According to DFT (r2SCAN), Li4ZnTeO6 (space group C2) has an average Li Bader charge of 0.90 e, an average Zn Bader charge of 1.34 e, an average Te Bader charge of 3.38 e and an average O Bader charge of -1.39 e.
At the r²SCAN+rVV10 level, C2H8N8O6 (space group P-1) shows an average C Bader charge of 1.00 e, an average H Bader charge of 0.54 e, an average O Bader charge of -0.63 e and an average N Bader charge of -0.32 e.
At the r²SCAN+rVV10 level, Th<sub>6</sub>Sb<sub>3</sub>AsP<sub>2</sub> (space group C2/m) shows an average Th Bader charge of 1.76 e, an average Sb Bader charge of -1.58 e, an average As Bader charge of -1.83 e and an average P Bader charge of -2.00 e.
According to r²SCAN+rVV10, Sr<sub>6</sub>Ge<sub>2</sub>ON (space group Fm-3m) has an average Sr Bader charge of 1.34 e, an average Ge Bader charge of -2.23 e, an average O Bader charge of -1.56 e and an average N Bader charge of -2.02 e.
According to r²SCAN+U, NpAgKBr<sub>6</sub> (space group P-31c) has an average K Bader charge of 0.87 e, an average Ag Bader charge of 0.56 e, an average Np Bader charge of 2.20 e and an average Br Bader charge of -0.60 e.
At the DFT (r2SCAN) level, Mo<sub>3</sub>BaSe<sub>3</sub> (space group P6<sub>3</sub>/m) shows an average Ba Bader charge of 1.44 e, an average Mo Bader charge of 0.56 e and an average Se Bader charge of -1.04 e.
According to DFT (r2SCAN), Ti<sub>8</sub>CN<sub>4</sub> (space group P-4m2) has an average Ti Bader charge of 1.23 e, an average C Bader charge of -2.06 e and an average N Bader charge of -1.95 e.
At the DFT (r2SCAN) level, Ra<sub>4</sub>NaB<sub>3</sub>N<sub>6</sub> (space group Im-3m) shows an average Na Bader charge of 0.88 e, an average Ra Bader charge of 1.53 e, an average B Bader charge of 2.07 e and an average N Bader charge of -2.20 e.
According to r²SCAN+rVV10, Tb4Bi3 (space group I-43d) has an average Tb Bader charge of 1.32 e and an average Bi Bader charge of -1.76 e.
According to DFT (r2SCAN), BaLaSi2 (space group Cmcm) has an average Ba Bader charge of 1.04 e, an average La Bader charge of 1.12 e and an average Si Bader charge of -1.08 e.
At the r²SCAN+U level, Mo<sub>2</sub>InYO<sub>8</sub> (space group P-3m1) shows an average Y Bader charge of 2.34 e, an average In Bader charge of 0.93 e, an average Mo Bader charge of 2.77 e and an average O Bader charge of -1.10 e.
According to r²SCAN+U, Rh<sub>4</sub>Cu<sub>3</sub>SrO<sub>12</sub> (space group Im-3) has an average Sr Bader charge of 1.61 e, an average Cu Bader charge of 1.22 e, an average Rh Bader charge of 1.63 e and an average O Bader charge of -0.98 e.
According to r²SCAN+rVV10, La2SnBi4 (space group I4/mmm) has an average La Bader charge of 1.46 e, an average Sn Bader charge of -0.34 e and an average Bi Bader charge of -0.64 e.
According to DFT (r2SCAN), IrZrYO<sub>6</sub> (space group P-31c) has an average Y Bader charge of 2.33 e, an average Zr Bader charge of 2.66 e, an average Ir Bader charge of 2.04 e and an average O Bader charge of -1.17 e.
At the DFT (r2SCAN) level, Rb<sub>2</sub>GaB<sub>5</sub>O<sub>10</sub>·4H<sub>2</sub>O (space group C222<sub>1</sub>) shows an average Rb Bader charge of 0.90 e, an average Ga Bader charge of 2.01 e, an average H Bader charge of 0.61 e, an average B Bader charge of 2.43 e and an average O Bader charge of -1.49 e.
At the DFT (r2SCAN) level, SrCa2AlO (space group P4/mmm) shows an average Sr Bader charge of 1.27 e, an average Ca Bader charge of 1.33 e, an average Al Bader charge of -2.36 e and an average O Bader charge of -1.57 e.
At the DFT (r2SCAN) level, AlCr<sub>2</sub>Ti<sub>2</sub>C<sub>3</sub> MAX phase shows an average Ti Bader charge of 1.75 e, an average Cr Bader charge of 0.77 e, an average Al Bader charge of 0.09 e and an average C Bader charge of -1.71 e.
At the r²SCAN+rVV10 level, Zn2SiTe4 (space group I-42m) shows an average Zn Bader charge of 0.57 e, an average Si Bader charge of 0.90 e and an average Te Bader charge of -0.51 e.
According to r²SCAN+rVV10, Rb3Sr2PaSe6 (space group C2/m) has an average Rb Bader charge of 0.79 e, an average Sr Bader charge of 1.50 e, an average Pa Bader charge of 2.21 e and an average Se Bader charge of -1.27 e.
At the DFT (r2SCAN) level, Zn<sub>9</sub>Ni<sub>4</sub>Sc<sub>11</sub> (space group Cmmm) shows an average Sc Bader charge of 1.44 e, an average Ni Bader charge of -1.44 e and an average Zn Bader charge of -1.13 e.
At the DFT (r2SCAN) level, Zr<sub>3</sub>Am<sub>4</sub>O<sub>12</sub> (space group P-1) shows an average Am Bader charge of 2.08 e, an average Zr Bader charge of 2.64 e and an average O Bader charge of -1.35 e.
At the DFT (r2SCAN) level, WVAgO<sub>6</sub> (space group P-31c) shows an average Ag Bader charge of 0.92 e, an average V Bader charge of 2.33 e, an average W Bader charge of 3.10 e and an average O Bader charge of -1.06 e.
At the DFT (r2SCAN) level, AlTc<sub>2</sub>Pa (space group P4/mmm) shows an average Pa Bader charge of 1.03 e, an average Tc Bader charge of -1.06 e and an average Al Bader charge of 1.10 e.
According to r²SCAN+rVV10, CuPt-ordered GaInSb<sub>2</sub> has an average In Bader charge of 0.50 e, an average Ga Bader charge of 0.39 e and an average Sb Bader charge of -0.44 e.
At the r²SCAN+rVV10 level, Sn<sub>5</sub>CaBr<sub>12</sub> (space group C2/m) shows an average Ca Bader charge of 1.55 e, an average Sn Bader charge of 1.18 e and an average Br Bader charge of -0.62 e.
At the DFT (r2SCAN) level, InPd<sub>8</sub>Si<sub>2</sub> (space group C2/m) shows an average Pd Bader charge of -0.36 e, an average In Bader charge of 0.76 e and an average Si Bader charge of 1.06 e.
According to DFT (r2SCAN), Zn<sub>2</sub>MoO<sub>7</sub>Te (space group P2<sub>1</sub>) has an average Zn Bader charge of 1.42 e, an average Mo Bader charge of 2.74 e, an average Te Bader charge of 2.39 e and an average O Bader charge of -1.14 e.
At the DFT (r2SCAN) level, In<sub>4</sub>CuPt (space group P4/mmm) shows an average Pt Bader charge of -1.31 e, an average Cu Bader charge of -0.52 e and an average In Bader charge of 0.46 e.
According to DFT (r2SCAN), Zr2SnSiTe2 (space group P-4m2) has an average Zr Bader charge of 1.55 e, an average Sn Bader charge of -0.37 e, an average Si Bader charge of -0.81 e and an average Te Bader charge of -0.96 e.
At the DFT (r2SCAN) level, Zn<sub>3</sub>Pt<sub>2</sub>PdZr<sub>3</sub> (space group P-62m) shows an average Zr Bader charge of 1.73 e, an average Pd Bader charge of -1.14 e, an average Pt Bader charge of -1.95 e and an average Zn Bader charge of -0.05 e.
At the DFT (r2SCAN) level, Mg<sub>8</sub>La<sub>5</sub>Ge<sub>8</sub> (space group C2/m) shows an average La Bader charge of 1.43 e, an average Mg Bader charge of 1.50 e and an average Ge Bader charge of -2.39 e.
According to DFT (r2SCAN), CePuH4 (space group P4/mmm) has an average Ce Bader charge of 1.58 e, an average Pu Bader charge of 1.38 e and an average H Bader charge of -0.74 e.